DFT results

formula	symmetry	system	functional	result
Ta2Te	P4/nmm, no. 129	-	LDA	DOS near EF (about ±0.2 eV) 0.738 states/eV per atom
Sc3NiCu2	Cmmm, no. 65	at p = 4 GPa	CHGNet 0.3.0 (machine-learned potential)	lowest zone-center optical phonon frequency (negative if imaginary) 31.94 cm⁻¹